EAM (force field) gives Ni₂AgAl₅ in P2 a bulk modulus of 109 GPa.
TM gives CuAuSn₈ in C222 (remark: doubtful: it includes the strain energy of another functional's geometry) a ΔE_f of -0.11 eV atom⁻¹.